Ge junction formed by driving in Ga from a 100 nm, 4×10²⁰ cm⁻³ doped layer into a background of 1×10¹⁶ cm⁻³ Sb at 780 °C for 0.055 s by VASP (r2SCAN) with the Fermi model => surface concentration of electrically active dopant 39.8 10¹⁹ cm⁻³
junction formed by annealing 60 nm of Ge containing 4×10¹⁹ cm⁻³ Ga over a background doping of 1×10¹⁷ cm⁻³ P for 0.03 s at 800 °C by VASP (LDA) => surface concentration of electrically active dopant 4.00 10¹⁹ cm⁻³
60 nm of Ge with 2×10¹⁹ cm⁻³ Ga on 1×10¹⁶ cm⁻³ As, after 0.3 s at 750 °C by VASP (r2SCAN) with the Fermi model => surface concentration of electrically active dopant 2.00 10¹⁹ cm⁻³
post-anneal Si (32 nm layer with [P] = 1×10²¹ cm⁻³, substrate [B] = 5×10¹⁸ cm⁻³, T = 1170 °C, t = 0.001 s) by r2SCAN solubility by mass action in a pair-diffusion simulation => surface concentration of electrically active dopant 26.9 10¹⁹ cm⁻³